First-principles data

With ωB97M-V/SMD//B3LYP-D4, we obtain for the second intermediate in the aqueous cleavage of the V-O bond of VO(OH)2-OVO(OH)2 (a cluster model of V2O5) by H2O2 (keeping its O-O bond) (3 further explicit waters, etchant at 1 mol/L, a path on which the metal first binds the new group; at this point: with the bond whole and a new group other than water on the metal) a Wiberg bond index of the V–O bond to the leaving group of 0.98.
Calculations on an extra Ga atom in amorphous HfO2 (charge +3, mean over cells) with PBEsol on r²SCAN geometries (remark: not checked against measurements; a learned potential made the glass; may be too low, as a lower state was found; a lower path may be missing; a saddle is unconfirmed) yield a barrier to diffuse 10 Å from its lowest-energy site of 3.48 eV.
Calculations on an O atom (bonded to 3 Ga; 2.65 Å from the defect) at an O vacancy with one H 2.6 Å away (charge -1; as H on metal; the missing O was bonded to 4 Ga; the metals nearest to the vacant site are Ga at 1.5 Å, Ga at 1.8 Å, Ga at 2.3 Å, Ga at 2.3 Å and Ga at 3.3 Å) in amorphous Ga2O3 with LAK on r²SCAN geometries (remark: such values missed their lab check; a learned potential made the glass; metals trap two of the electrons) yield a C_Q(¹⁷O) of -3.74 MHz.
With PBEsol, we obtain for non-polar orthorhombic (Pbcn) HfO2 with La on 6.25% of the cation sites and compensating vacancies on 1.56% of the O sites, with the dopants filling adjacent cation planes in turn, normal to the polar phase's b axis (stress-free, Hf30La2O63 cell) (remark: not checked against measurements) a short lattice constant of the pseudocubic cell of 4.966 Å, a pseudocubic lattice parameter b_pc, with a_pc ≤ b_pc ≤ c_pc of 5.205 Å and a largest pseudocubic lattice parameter of 5.639 Å.
With r²SCAN+rVV10, we obtain for a Cl atom (bonded to As of the surface) of reacted Cl2 (split into Cl (on As) and Cl (on Ga)) on clean GaAs(110) surface (adsorption density 0.74 nm⁻²) (remark: other products may be lower) a Cl–As(surf) bond length of 2.21 Å and a height relative to the topmost heavy atom of the surface before adsorption of 1.2 Å.
With r²SCAN+rVV10, we obtain for a 6-atom Bi cluster on monolayer MoSe2 (lowest heaped or upright form) a shortest Bi-Bi bond length in the cluster of 3.02 Å, a closest contact with a surface Se atom of 3.63 Å, a cluster net charge from Bader analysis of 0.23 e, a μ_spin(cluster), Hirshfeld of 0.0 μB and a cluster–support adhesion energy, E_adh (gas-phase cluster fixed in the adsorbed geometry as reference, positive for binding) of 1.07 eV.
With rev-vdW-DF2, we obtain for the surface reaction Al(Me-amd)Cl2(ads) → Al(Me-amd)Cl(ads) + Cl(ads) on RuAl(110) with Al/Ru termination (Me-amd: N,N'-dimethylacetamidinate) an Al-Cl separation at the saddle point for the dissociating bond of 2.62 Å, a magnitude of the TS imaginary frequency with the slab atoms held fixed of 79 cm-1, a net charge on the adsorbate at the saddle point (Bader partitioning) of -0.18 e and a zero-point energy contribution to the forward activation barrier of 0.01 eV.
With rev-vdW-DF2, we obtain for the reaction Mo(PF3)6* → Mo(PF3)5* + PF3* on Si-terminated tetragonal MoSi2(112) precovered with 2.4 H per nm² (1.65 nm² cell) a Mo-P separation at the saddle point for the dissociating bond of 3.61 Å, a magnitude of the TS imaginary frequency with the slab atoms held fixed of 38 cm-1, a net charge on the adsorbate at the saddle point (Bader partitioning) of -0.20 e and a zero-point energy contribution to the forward activation barrier of -0.05 eV.
Calculations on the reactant complex of the gas-phase ligand exchange TaH2(CH3)Cl2 + AlH3 → TaH3Cl2 + AlH2(CH3) (singlet) with PW6B95-D3(BJ)//ωB97X-D3(BJ) (remark: not checked against measurements) yield a H − H(separated reactants) at 298 K of -153.9 kJ/mol.
With r²SCAN+rVV10, we obtain for atomic Br adsorbed on bare monoclinic ZrO2(-111) (coverage 0.75 per nm²) an adsorbate net charge from Bader analysis of -0.34 e, an E_vac(after adsorption) − E_vac(before adsorption) of 0.10 eV and an absolute Hirshfeld spin moment of the adsorbate of 0.47 μB.
Calculations on Ti/2H-WSe2 (adatom on a free-standing monolayer, ε_xx = ε_yy = +2%) with HSE06 (remark: not checked against measurements) yield a q = 0 formation energy w.r.t. hcp Ti of 2.19 eV.
With r²SCAN ΔSCF on r²SCAN+rVV10 geometries, we obtain for a C atom (in C2H7O3Sn; bonded to 3 H and O; one of 2 alike) of the adsorbed product of the step O-Sn(OMe)3* + H2O → O-Sn(OH)(OMe)2* + MeOH (earlier: Sn(OMe)4 monomer binds at O-H and loses OMe as MeOH) on (0001) face of wurtzite-structure ZnO after hydroxylation, carrying 5.6 OH bridges per nm² (adsorption density 0.92 nm⁻²) (remark: not checked against measurements; the slab has an unscreened polarization field; the product may have lower forms) a core-level C 1s binding-energy shift (relative to C bonded to 3 H and O in gaseous Sn(OMe)4) of -2.60 eV, an initial-state part of the C 1s shift (relative to C bonded to 3 H and O in gaseous Sn(OMe)4) of -1.30 eV and a final-state (screening) part of the C 1s shift (relative to C bonded to 3 H and O in gaseous Sn(OMe)4) of -1.30 eV.
Calculations on the Zr–N complex (Zr(Hf)–N(i)) in m-hafnium dioxide (charge +2, spin 1/2, about C1 symmetry, nucleus: Hf with 7 O at 2.02 to 2.24 Å and 1 N at 2.59 Å, 2.59 Å from the atom with the most spin) with HSE06 yield a net unpaired spin inside the atomic Voronoi polyhedron of 0.001 electrons and an atomic d spin population ρ_d (PAW sphere) of -0.001 electrons.
With HSE06-D3(BJ)//r²SCAN+rVV10, we obtain for the reaction Zn* + 2 F* + Sn(acac)2(g) → Zn vacancy + ZnF(acac)(g) + SnF(acac)(g) at a top Zn atom (originally bonded to 5 F) on ZnF2(101) (1.32 nm² cell) (remark: r2SCAN+rVV10 missed its lab check on which materials etch) an overall reaction energy per removed atom of 2.70 eV.
With PBEsol, we obtain for a kink in a densely packed, square-faceted step of type A on the (111) facet of cubic iridium (Ir) in Fm-3m (from the unreconstructed (9 7 13) vicinal surface, kink spacing 6.8 Å, terrace width 9.1 Å) a relaxation-induced lowering of the kink energy ε_k of 98 meV and a broken-bond count per kink (kinked minus straight step, neighbour cut-off 3.25 Å) of 1.
With ωB97X-D3(BJ), we obtain for the product complex of the gas-phase ligand exchange Sc(N(CH3)2)3 + SiH2Cl2 → Sc(N(CH3)2)2Cl + SiH2ClN(CH3)2 (spin multiplicity 1) a length of the Sc–N bond that is cleaved in the reaction of 2.19 Å, a Mayer bond order of the reaction's scissile Sc–N bond of 0.46, a length of the Si–Cl bond that is cleaved in the reaction of 4.37 Å, a Mayer bond order of the reaction's scissile Si–Cl bond of 0.00, a distance between the Sc and Cl atoms that become bonded in the reaction of 2.34 Å and a Mayer bond order of the new Sc–Cl bond made by the reaction of 1.02.